Simulation summary

| crystal | space group | case | theory | calculated band gap [eV] |
|---|---|---|---|---|
| Mn$_{2}$SiO$_{4}$ | Fd$\bar{3}$m | with the lattice vectors of Co$_{2}$SiO$_{4}$ | DFT-LDA | 0.00 |